Simulation summary

Within GFN1-xTB (tight binding), γ-CuBr (space group F-43m) (+1% biaxial strain in the (111) plane) is found to have an electron effective mass of 0.33 m_e. When unstrained CuBr (cubic (Td), F-43m) is measured, the electron mass is 0.25 m_e (single crystal).
Ca3Mn4Si4 (space group I-43m) was studied in GGA-PBE, where its lattice constant a equals 7.356 Å.
SnSi2O6 (space group C2) (+1.6% biaxial strain in the (001) plane) was studied in GGA-PBEsol, where its lattice constant a equals 9.346 Å, its lattice constant b equals 4.948 Å, its lattice constant c equals 5.651 Å, its density equals 3.443 g/cm³, its mean distance to the nearest neighbour equals 1.663 Å and its shortest distance from Si to its first shell of neighbours equals 1.624 Å.
Within PET-MAD-S 1.6 (machine-learned potential), δ-TiN (+1.5% biaxial strain in the (001) plane) (remark: without LO-TO splitting) is found to have a highest zone-center phonon of 547 cm-1.
Within GGA-PBE, KMgYN2 (space group P-4m2) (at 3 GPa) is found to have an electron effective mass of 0.33 m_e.
Cs2Se3 (space group Cmc21) was studied in GGA-PBEsol, where its calculated smallest direct gap equals 0.840 eV.
Within GGA-PBE, LaLuAl2O6 (space group R32) is found to have a lattice constant a of 5.338 Å, a lattice constant c of 12.96 Å, a density of 7.228 g/cm³, a mean distance to the nearest neighbour of 1.991 Å, a shortest distance from Al to its first shell of neighbours of 1.900 Å and a longest distance from Al to its first shell of neighbours of 1.937 Å.
Within r²SCAN, NbRuCoAl (space group P4mm) is found to have a lowest optical phonon at the zone centre (negative if imaginary) of 160.9 cm⁻¹.
Within PBE+D3, lithium niobate-type ZnGeO3 (+2% biaxial strain in the (0001) plane, other dimensions held) is found to have an energy relative to the unstrained cell of 11.64 meV/atom and a mean in-plane stress, positive in tension of 8.904 GPa.
Within HSE06@PBE, antifluorite Li2Se is found to have a calculated band gap of 3.8 eV.
Within GGA-PBE, PtPd2NiSi4 (space group Pm) (+1.5% uniaxial strain along [010]) is found to have a lattice constant a of 5.497 Å, a lattice constant b of 3.556 Å, a lattice constant c of 5.938 Å, a density of 8.284 g/cm³, a mean distance to the nearest neighbour of 2.395 Å and a shortest distance from Si to its first shell of neighbours of 2.364 Å.
Within PET-OMat-S (machine-learned potential), Ru3Co (space group Pmm2) is found to have a formation energy of 0.1 eV/atom.
TaW (space group Cmmm) was studied in r²SCAN, where its transverse speed of sound in a polycrystal equals 1.977 km/s and its elastic Debye temperature equals 259.3 K.
Within GGA-PBE, YInN2 (space group P4/mmm) (+1% uniaxial strain along [110]) is found to have a lattice constant a of 3.417 Å, a lattice constant c of 4.801 Å, a density of 6.863 g/cm³, a mean distance to the nearest neighbour of 2.401 Å, a shortest distance from Y to its first shell of neighbours of 2.401 Å and a longest distance from Y to its first shell of neighbours of 2.431 Å.
Sr2CP2Cl2 (space group C2/m) (-3% biaxial strain in the (001) plane, other dimensions held) was studied in PET-OMat-S+D3(BJ) (machine-learned potential), where its lowest optical phonon at the zone centre (negative if imaginary) equals 42.18 cm⁻¹.
Within GGA-PBEsol, InTaO2 (space group R-3m) (at 15 GPa) (remark: doubtful) is found to have a mean Fermi velocity of 6.869 10⁵ m/s.